{"compound": "methylated amorphous SiO2 (a model of SiOCH), with 2.8 Si-CH3 and 1.4 OH per nm²", "system": "inhibitor layer of phenylphosphonic acid (bound by PhPO3H2 + OH* → PC6H6O3* + H2O), 1.45 nm² cell", "method": "r2SCAN+rVV10", "remark": "this method missed its lab check on layers' densities and losses; another form might fill its gaps; one patch of a glass that a learned potential made; the slab may have a lower form", "saturation coverage (until sites run out or further molecules gain over 0.5 eV less than the first) [molecules per nm²]": 0.7}
{"compound": "bare TaN(100), cubic phase, distorted", "system": "inhibitor layer of aniline (bound by aniline → C6H6N* + ½ H2), 1.54 nm² surface unit cell", "method": "r2SCAN+rVV10", "remark": "this method missed its lab check on layers' densities and losses; its electronic state is in doubt", "saturation coverage (until sites run out or further molecules gain over 1.3 eV less than the first) [molecules per nm²]": 3.9}